{"formula": "monoclinic hafnia", "sg": "P2_1/c", "case": "fluorine replacing oxygen next to zirconium replacing hafnium, charge 0, spin 1/2, on the O site with 3 Hf at a mean 2.08 Å, about C1 symmetry, nucleus: F with 2 Hf at 2.10 to 2.25 Å and 1 Zr at 2.22 Å, part of the defect, 2.22 Å from the atom with the most spin", "xc": "PBEsol on HSE06 geometries", "remark": "in a test radical the isotropic part was over 25% off the all-electron value", "isotropic ¹⁹F hyperfine coupling a [MHz]": 6.99, "axial ¹⁹F hyperfine coupling b (A∥ = a + 2b) [MHz]": 20.9}
{"formula": "gallium(III) nitride", "case": "fluorine replacing nitrogen next to phosphorus replacing nitrogen, charge +1, spin 1/2, about C1 symmetry, nucleus: F with 3 Ga at 1.99 to 2.29 Å, part of the defect, 2.53 Å from the atom with the most spin", "xc": "PBEsol on HSE06 geometries", "remark": "this charge is never the stable one; in a test radical the isotropic part was over 25% off the all-electron value", "isotropic ¹⁹F hyperfine coupling a [MHz]": 1058, "axial ¹⁹F hyperfine coupling b (A∥ = a + 2b) [MHz]": 97.1}